[r2SCAN] La3YAu4 (P4/mmm): total DOS at the Fermi energy calculated with SOC = 0.68 per eV per atom
[r2SCAN+rVV10] Ba7Sb3O2 (I4/mmm, no. 139): magnetization M = 0.00 Bohr magnetons per atom
[r2SCAN] NiAu5Ga4 (C2/m): ratio of absorption cross-section to particle volume for a small sphere suspended in water at wavelengths of 400 to 700 nm = 15 μm²/μm³, ratio of absorption cross-section to particle volume for a small sphere suspended in water at wavelengths of 700 to 1350 nm = 3.6 μm²/μm³
[r2SCAN] intermetallic FeNi2Al4 (R-3m, no. 166): electronic density of states at the Fermi level N(EF) = 0.25 per eV per atom
[r2SCAN] Sr2RhZnN (P4/mmm): formation energy = -0.48 eV atom⁻¹
[r2SCAN] yttrium manganese sulfide (Y2MnS4) (Cmc21, no. 36): B/G ratio = 2.13, P-wave velocity VP = 5.57 km/s, speed of sound (transverse waves) = 2.99 km/s, Debye sound velocity vD = 3.34 km/s, θD = 357 K, minimum phonon thermal conductivity = 0.83 W m⁻¹ K⁻¹
[r2SCAN shifted to the HSE06 gap] SrCu2O3 (Cmmm): calculated offset of the absorption onset above the band gap = 0.56 eV, optical absorption edge at 10 μm⁻¹ (direct transitions only) = 3.52 eV, 589 nm absorption coefficient due to k-conserving transitions = 0.00 per μm, theoretical maximum power conversion efficiency of a 0.5 μm thick solar cell from direct absorption = 1.0 %
[r2SCAN] Sr8AgZn2 (Cm): occupation n_4d per Ag atom = 9.9, occupied Ag 4d band centre relative to EF = -4.89 eV, occupation n_3d per Zn atom = 10, occupied Zn 3d band centre relative to EF = -7.26 eV
[r2SCAN+rVV10] SrSb2F12 (C2): 46 component of the elastic stiffness tensor in Voigt notation = -4.8 GPa
[r2SCAN+rVV10] barium manganese zinc phosphide (BaMnZnP) (P4/nmm, no. 129): product of resistivity and electron mean free path along the least favourable axis = 72.7 ×10⁻¹⁶ Ω m²
[r2SCAN] manganese titanium selenide (MnTi4Se8) (C2/m, no. 12): formation energy = -1.28 eV atom⁻¹
[r2SCAN + SOC] C12H12N4O3 (P-1, no. 2): spin-splitting energy ΔE (VB) = 0.00 meV, spin-splitting parameter α of the valence band = 0.00 eV Å, conduction-band spin splitting Δc = 0.00 meV, spin-splitting coefficient α for conduction electrons = 0.00 eV Å
[r2SCAN] intermetallic Mo2MnFe3 (P63/mmc, no. 194): interband contribution to ε2 at 0.5 eV = 99, interband contribution to ε2 at 0.75 eV = 79, interband contribution to ε2 at 1 eV = 55, interband contribution to ε2 at 1.25 eV = 49, interband contribution to ε2 at 1.5 eV = 43, interband contribution to ε2 at 2 eV = 33
[r2SCAN+rVV10] barium indium thorium chloride (BaIn2ThCl8) (Pmmm, no. 47): electron effective mass for density of states calculations = 9.7 m_e, Nc at 300 K = 7.6e+20 cm^-3, CB1–CB2 separation = 0.08 eV, hole effective mass = 1.4 m_e, DOS effective mass m*_DOS (holes) = 1.5 m_e, hole effective density of states (Nv) at 300 K = 4.4e+19 cm^-3
[r2SCAN] zirconium platinum phosphide (ZrPt5P) (P4/mmm, no. 123): electric field gradient (EFG) Vzz at zirconium nuclei = 0.03 ×10²¹ V/m², electric field gradient (EFG) Vzz at phosphorus nuclei = 2.56 ×10²¹ V/m², asymmetry parameter η of the P EFG tensor = 0.00
[r2SCAN] LiScNiSn (F-43m): CBM effective mass = 0.98 m_e
[r2SCAN] LaAs2P3 (P21/m): reflectance (λ = 450 nm) = 42 %, reflectance (λ = 550 nm) = 42 %, reflectance (λ = 633 nm) = 42 %, reflectance (λ = 650 nm) = 42 %
[r2SCAN+rVV10] thallium yttrium hafnium sulfide (Tl3Y3HfS8) (R-3m, no. 166): CBM effective mass = 0.64 m_e
[r2SCAN] intermetallic La4Y4Sc (I4/mmm, no. 139): atomic volume = 34.5 Å^3/atom
[r2SCAN] intermetallic LaSc2MgPt2 (P-3m1, no. 164): electric field gradient (EFG) Vzz at lanthanum nuclei = -4.33 ×10²¹ V/m², asymmetry parameter η of the La EFG tensor = 0.00, La NQCC (absolute value) = 21.6 MHz, position of the highest-frequency peak in the lanthanum NQR spectrum = 4.62 MHz, electric field gradient (EFG) Vzz at scandium nuclei = 2.98 ×10²¹ V/m², asymmetry parameter η of the Sc EFG tensor = 0.00
[r2SCAN] strontium magnesium sulfide (Sr2MgS3) (Pnma, no. 62): average Sr Bader charge = 1.55 e, average Mg Bader charge = 1.67 e, average S Bader charge = -1.59 e
[r2SCAN] La2AgAu4Ge3 (P-4m2): formation energy = -0.60 eV atom⁻¹
[r2SCAN] Ca4Pd3Ga (Pmm2): ħω_p = 3.22 eV, r.m.s. Fermi speed = 5.51 ×10⁵ m/s, electrical resistivity times electron MFP = 27.9 ×10⁻¹⁶ Ω m², smallest principal plasma frequency = 2.06 eV, maximum plasma energy ħω_p = 3.89 eV, electrical resistivity times electron mean free path (ρ·λ) for transport along the best axis = 20.6 ×10⁻¹⁶ Ω m²
[r2SCAN] TaCrGaC (P-3m1): electric field gradient (EFG) Vzz at tantalum nuclei = 6.19 ×10²¹ V/m², asymmetry parameter η of the Ta EFG tensor = 0.00, Ta NQCC (absolute value) = 474 MHz, position of the highest-frequency peak in the tantalum NQR spectrum = 102 MHz, electric field gradient (EFG) Vzz at chromium nuclei = 0.95 ×10²¹ V/m², asymmetry parameter η of the Cr EFG tensor = 0.00
[r2SCAN+rVV10] C6H10O3N2·H2O (P1, no. 1): hull distance = 129 meV/atom, atomisation energy per atom = 4.47 eV atom⁻¹, ρ_calc = 1.56 g/cm3
[r2SCAN] intermetallic Hf2Zn2Sn (Cmmm, no. 65): N_5d(EF) of Hf in states/(eV·Hf atom) = 0.81, N_3d(EF) of Zn in states/(eV·Zn atom) = 0.018, N_5s(EF) of Sn in states/(eV·Sn atom) = 0.023, N_5p(EF) of Sn in states/(eV·Sn atom) = 0.11
[r2SCAN] intermetallic FeCoRh4Ga2 (P4/mmm, no. 123): interband contribution to ε2 at 0.5 eV = 5.5, interband contribution to ε2 at 0.75 eV = 14, interband contribution to ε2 at 1 eV = 25, interband contribution to ε2 at 1.25 eV = 28, interband contribution to ε2 at 1.5 eV = 33, interband contribution to ε2 at 2 eV = 24
[r2SCAN] titanium platinum antimonide (Ti5PtSb3) (P63/mcm, no. 193): Re(ε) at 633 nm = -0.73, imaginary part of the dielectric function at 633 nm = 18
[r2SCAN] intermetallic ScNb2Fe9 (R-3m, no. 166): electric field gradient (EFG) Vzz at scandium nuclei = 2.63 ×10²¹ V/m², asymmetry parameter η of the Sc EFG tensor = 0.00, Sc NQCC (absolute value) = 14.0 MHz, position of the highest-frequency peak in the scandium NQR spectrum = 3.00 MHz, electric field gradient (EFG) Vzz at niobium nuclei = 2.07 ×10²¹ V/m², asymmetry parameter η of the Nb EFG tensor = 0.00
[r2SCAN] tantalum nickel germanide (Ta2NiGe) (P-1, no. 2): Re(ε) at 633 nm = 4.2, imaginary part of the dielectric function at 633 nm = 21
[HSE06] La2Cl3 (C2/m): calculated electronic band gap = 0.80 eV
[r2SCAN] calcium nickel hydride (Ca2NiH4) (C2/c, no. 15): hull distance = 10 meV/atom, atomisation energy per atom = 3.16 eV atom⁻¹, ρ_calc = 2.67 g/cm3